Calculated properties

DFT (r2SCAN) predicts that CaIrPdSn2 (space group P4/nmm) has a volume of 22.1 Å³/atom. DFT (r2SCAN) predicts that Cs3NaHg2F9 (space group P-3m1) has an absolute local spin moment on Hg including SOC of 0.17 μ_B and a total spin moment (SOC included) of 0.97 μB per formula unit.